First-principles data

crystal  space group  case  theory  remark  result  lab value
γ-Ni₂SiO₄  -  point defect H_{O}, H doping level: 12.5%  r2SCAN  -  net spin magnetic moment per cell 7 Bohr magnetons; largest local magnetic moment (spin contribution) 1.698 Bohr magnetons  -
VIrGa  P-62m  -  PBEsol  -  elastic stiffness coefficient c33 405.5 GPa; elastic stiffness coefficient c44 83.65 GPa; ν_H 0.312; longitudinal sound velocity v_l (polycrystalline) 5.415 km s⁻¹; speed of sound (shear waves, polycrystal) 2.829 km s⁻¹; Debye temperature from elastic constants 393.1 K  -
Cd4PdPtCu6  R-3m  -  PET-OMat-S (machine-learned potential)  -  incompressibility 111 GPa  -
Nb₂V₃Al  R-3m  -  HSE06  -  electronic density of states near the Fermi level (within about 0.4 eV) 0.786 states/eV per atom  -
CsCu3S2  P-3m1  neutral Cu-on-S antisite, 36-atom cell  HSE06  doubtful  calculated largest spacing between adjacent energy levels near the Fermi level 1.240 eV  -
(110) LaNiBi surface  F-43m  7.0 Å thick layer  r2SCAN  -  average nearest-neighbor distance ⟨d_NN⟩ 2.729 Å; separation of the film's two opposite outermost atomic planes 4.981 Å; minimum atomic pair distance r_min 2.597 Å  -
Nb₃Si₂  P4/mbm  point defect Au_{Si}, substituted fraction x = 1/12  r2SCAN+rVV10  -  electronic density of states near the Fermi level (within about 0.4 eV) 0.475 states/eV per atom  -
CsNaHgS₂  C2/m  -  r2SCAN  -  lattice parameter a 6.611 Å; unit-cell edge length b 14.82 Å; unit-cell edge length c 6.269 Å  -
Ge2STe  P21/m  (110) surface, 16.4 Å film  PBEsol  -  CBM depth below vacuum 4.3 eV  -
(110) La₂AsTe surface  P4/mmm  6.3 Å thick layer  r2SCAN+SOC  -  electronic density of states near the Fermi level (within about 0.2 eV) 0.505 states/eV per atom  -
VCo₂Pt  P4/mmm  -  PBEsol  -  electronic density of states near the Fermi level (within about 0.4 eV) 0.924 states/eV per atom; DOS spin polarization near E_F -20.38 %; largest local magnetic moment (spin contribution) 0.621 Bohr magnetons  -
tetragonal WO₃  P4/ncc  point defect Li_{W}, substituted fraction x = 1/8  HSE06  -  calculated largest spacing between adjacent energy levels near the Fermi level 2.283 eV; calculated HOMO-LUMO energy gap ΔE_HL 0.000 eV; largest local magnetic moment (spin contribution) 0.807 Bohr magnetons  WO3 (P21/c): band gap 2.8 eV (n-type)
PtPd₉Au₂  P4/mmm  point defect Cu_{Pd} (site 2 of 4), substituted fraction x = 1/18  HSE06  doubtful: the cells may differ in a second way, such as a distortion that only some of them made, so their differences needn't come from the stated change  electronic density of states near the Fermi level (within about 0.4 eV) 0.872 states/eV per atom  -
IrCo₇Si₈  R3  point defect Mn_{Co} (site 3 of 3), substituted fraction x = 1/14  BEEF-vdW  -  electronic density of states near the Fermi level (within about 0.4 eV) 0.526 states/eV per atom  -
Hf₃Co₂Li₃  P-62m  -  PBEsol  -  calculated energy band gap 0.0 eV  -
Ga₇PAs₅Sb  P1  -  r2SCAN  -  lattice parameter a 4.035 Å; unit-cell edge length b 6.977 Å; unit-cell edge length c 12.09 Å  -
Sc₃AsTe₃  P2₁/m  point defect Sb_{As}, substituted fraction x = 1/4  AM05  -  electronic density of states near the Fermi level (within about 0.4 eV) 0.216 states/eV per atom  -
LiLaPtSn  F-43m  point defect Ag_{Pt}, substituted fraction x = 1/8  rev-vdW-DF2  doubtful: it includes the strain energy of another functional's geometry  substitution energy E_sub 1.7 eV  -
Li₂PtBr₆  P-31m  ultrathin sheet, 1 layer thick  r2SCAN+D3(BJ)  -  ionization potential 7.5 eV  -
K4Ta3NbO12  Im-3m  neutral Nb-on-Ta antisite, 40-atom cell, from the pure elements  r2SCAN+rVV10  -  ΔE_f 0.8 eV  -
(110) Ba₂As surface  Fm-3m  16.4 Å thick layer  WC  -  electronic density of states near the Fermi level (within about 0.2 eV) 0.912 states/eV per atom  -
Cs₂HfBr₅I  I4mm  -  HSE06  -  calculated energy band gap 3.9 eV  -
Ga₈N₃P₃Sb₂  P1  -  r2SCAN  -  lattice parameter a 3.699 Å; unit-cell edge length b 7.017 Å; unit-cell edge length c 12.52 Å  -
(101) TiAu₂ surface  I4/mmm  15.8 Å thick layer  vdW-DF2  doubtful: it includes the strain energy of another functional's geometry  γ_surf 1.4 J m-2  -